Simulation summary

VBr₄ (P4̄2m, tetragonal) by HSE06 → theoretical band gap 1.82 eV
NaAu(SO4)2 (P21/c) by HSE06 → theoretical band gap 3.52 eV
MgBr₂·9H₂O (C2/c, monoclinic) by r²SCAN+rVV10 → theoretical band gap 4.98 eV
KNbI3Cl3 (R3m) by HSE06 → theoretical band gap 1.44 eV
Rb₂BaHgF₈ (P2/m, monoclinic) by r²SCAN → theoretical band gap 0.64 eV
Fe2Pt8Zn (C2/m) by r²SCAN → theoretical band gap 0.00 eV
Sr₈CaP₆ (R3̄, rhombohedral) by HSE06 → theoretical band gap 1.23 eV
Cs₃SrSn₂Br₉ (P3̄m1, trigonal) by HSE06 → theoretical band gap 2.58 eV